First-principles data

Compound; Symmetry; Functional; Result
O6RhSnSr2; P21/c, no. 14; r2SCAN meta-GGA; "Bader partial charge averaged over Sr sites 1.63 e; Bader partial charge averaged over Rh sites 1.65 e; Bader partial charge averaged over Sn sites 2.56 e; Bader partial charge averaged over O sites -1.24 e"
MgPd3Pt6; P21/m, no. 11; r2SCAN meta-GGA; "Bader partial charge averaged over Mg sites 1.64 e; Bader partial charge averaged over Pd sites 0.12 e; Bader partial charge averaged over Pt sites -0.34 e"
Bi2Nb3Se6; P63/mcm, no. 193; r²SCAN+rVV10; "Bader partial charge averaged over Bi sites 0.44 e; Bader partial charge averaged over Nb sites 1.40 e; Bader partial charge averaged over Se sites -0.85 e"
CrLi3Se6V2; C2/m, no. 12; r2SCAN meta-GGA; "Bader partial charge averaged over Li sites 0.90 e; Bader partial charge averaged over Cr sites 1.27 e; Bader partial charge averaged over V sites 1.40 e; Bader partial charge averaged over Se sites -1.13 e"
Sr2FeIr2; Immm; r2SCAN meta-GGA; "Bader partial charge averaged over Sr sites 1.29 e; Bader partial charge averaged over Fe sites 0.16 e; Bader partial charge averaged over Ir sites -1.37 e"
Cu3LiMnSe4; P-43m, no. 215; r2SCAN meta-GGA; "Bader partial charge averaged over Li sites 0.88 e; Bader partial charge averaged over Cu sites 0.44 e; Bader partial charge averaged over Mn sites 1.05 e; Bader partial charge averaged over Se sites -0.82 e"
Gd5Y11O24; P1; r2SCAN meta-GGA; "Bader partial charge averaged over Gd sites 2.12 e; Bader partial charge averaged over Y sites 2.21 e; Bader partial charge averaged over O sites -1.46 e"
C13H9IN2O6; P-1, no. 2; r²SCAN+rVV10; "Bader partial charge averaged over C sites 0.35 e; Bader partial charge averaged over H sites 0.25 e; Bader partial charge averaged over O sites -1.00 e; Bader partial charge averaged over N sites -0.50 e; Bader partial charge averaged over I sites 0.25 e"
Mn6Sn6Zr; P6/mmm, no. 191; r2SCAN meta-GGA; "Bader partial charge averaged over Zr sites 1.34 e; Bader partial charge averaged over Mn sites 0.29 e; Bader partial charge averaged over Sn sites -0.51 e"
TiNiPd2; P4/mmm; r2SCAN meta-GGA; "Bader partial charge averaged over Ti sites 1.55 e; Bader partial charge averaged over Ni sites -0.21 e; Bader partial charge averaged over Pd sites -0.67 e"
AsPSb2Ti4; P-3m1, no. 164; r2SCAN meta-GGA; "Bader partial charge averaged over Ti sites 1.39 e; Bader partial charge averaged over Sb sites -1.09 e; Bader partial charge averaged over As sites -1.60 e; Bader partial charge averaged over P sites -1.76 e"
AmAuRaSe3; Cmcm, no. 63; r²SCAN+rVV10; "Bader partial charge averaged over Ra sites 1.49 e; Bader partial charge averaged over Au sites -0.20 e; Bader partial charge averaged over Am sites 1.62 e; Bader partial charge averaged over Se sites -0.97 e"
TaRhPt; Imm2; r2SCAN meta-GGA; "Bader partial charge averaged over Ta sites 1.50 e; Bader partial charge averaged over Rh sites -0.58 e; Bader partial charge averaged over Pt sites -0.91 e"
B2FeNi8; C2/m, no. 12; r2SCAN meta-GGA; "Bader partial charge averaged over Fe sites 0.50 e; Bader partial charge averaged over Ni sites 0.00 e; Bader partial charge averaged over B sites -0.25 e"
CrN3Ra; P21/m, no. 11; r2SCAN meta-GGA; "Bader partial charge averaged over Ra sites 1.53 e; Bader partial charge averaged over Cr sites 1.56 e; Bader partial charge averaged over N sites -1.03 e"
FeNi2; Immm, no. 71; r2SCAN meta-GGA; "Bader partial charge averaged over Fe sites 0.41 e; Bader partial charge averaged over Ni sites -0.21 e"
Au5La4Pd3; Pm, no. 6; r2SCAN meta-GGA; "Bader partial charge averaged over La sites 1.59 e; Bader partial charge averaged over Pd sites -0.78 e; Bader partial charge averaged over Au sites -0.80 e"
GeHNa; P21/m, no. 11; r2SCAN meta-GGA; "Bader partial charge averaged over Na sites 0.84 e; Bader partial charge averaged over Ge sites -0.33 e; Bader partial charge averaged over H sites -0.51 e"
Fe9Hf2La; R-3m, no. 166; r2SCAN meta-GGA; "Bader partial charge averaged over La sites 1.24 e; Bader partial charge averaged over Hf sites 1.34 e; Bader partial charge averaged over Fe sites -0.44 e"
Tb3FeB7; Cmcm; r2SCAN meta-GGA; "Bader partial charge averaged over Tb sites 1.50 e; Bader partial charge averaged over Fe sites 0.38 e; Bader partial charge averaged over B sites -0.70 e"
Pt2Si2Sm; P4/nmm, no. 129; r2SCAN meta-GGA; "Bader partial charge averaged over Sm sites 1.68 e; Bader partial charge averaged over Pt sites -1.75 e; Bader partial charge averaged over Si sites 0.91 e"
Al2In4Sr3; C2/m, no. 12; r2SCAN meta-GGA; "Bader partial charge averaged over Sr sites 1.34 e; Bader partial charge averaged over In sites -1.05 e; Bader partial charge averaged over Al sites 0.10 e"
Bi2O2S; Pnnm, no. 58; r2SCAN meta-GGA; "Bader partial charge averaged over Bi sites 1.81 e; Bader partial charge averaged over O sites -1.24 e; Bader partial charge averaged over S sites -1.14 e"
BeCrKTe3; Cmcm, no. 63; r²SCAN+rVV10; "Bader partial charge averaged over K sites 0.80 e; Bader partial charge averaged over Be sites 1.54 e; Bader partial charge averaged over Cr sites 1.05 e; Bader partial charge averaged over Te sites -1.13 e"
Ba4GdO12Tc3; C2/m, no. 12; r2SCAN meta-GGA; "Bader partial charge averaged over Ba sites 1.62 e; Bader partial charge averaged over Gd sites 2.11 e; Bader partial charge averaged over Tc sites 2.07 e; Bader partial charge averaged over O sites -1.23 e"
stephanite (Ag5S4Sb); -; r2SCAN meta-GGA; "Bader partial charge averaged over Ag sites 0.39 e; Bader partial charge averaged over Sb sites 1.18 e; Bader partial charge averaged over S sites -0.78 e"
LiCo(CO3)2·4H2O; Cc; r²SCAN+U+rVV10; "Bader partial charge averaged over Li sites 0.90 e; Bader partial charge averaged over Co sites 1.54 e; Bader partial charge averaged over H sites 0.63 e; Bader partial charge averaged over C sites 2.36 e; Bader partial charge averaged over O sites -1.22 e"
GaAl7N8; Cm; r2SCAN meta-GGA; "Bader partial charge averaged over Ga sites 1.64 e; Bader partial charge averaged over Al sites 2.49 e; Bader partial charge averaged over N sites -2.38 e"
AsAu14Sn; Amm2, no. 38; r2SCAN meta-GGA; "Bader partial charge averaged over Au sites -0.06 e; Bader partial charge averaged over Sn sites 0.84 e; Bader partial charge averaged over As sites 0.06 e"
CSTiZr; P63mc, no. 186; r2SCAN meta-GGA; "Bader partial charge averaged over Zr sites 1.79 e; Bader partial charge averaged over Ti sites 1.66 e; Bader partial charge averaged over C sites -2.11 e; Bader partial charge averaged over S sites -1.35 e"
Zr4Ru7Si6; Im-3m; r2SCAN meta-GGA; "Bader partial charge averaged over Zr sites 1.75 e; Bader partial charge averaged over Ru sites -0.82 e; Bader partial charge averaged over Si sites -0.21 e"
Li4MnO6Ta; C2, no. 5; r²SCAN+U; "Bader partial charge averaged over Li sites 0.90 e; Bader partial charge averaged over Mn sites 1.79 e; Bader partial charge averaged over Ta sites 2.95 e; Bader partial charge averaged over O sites -1.39 e"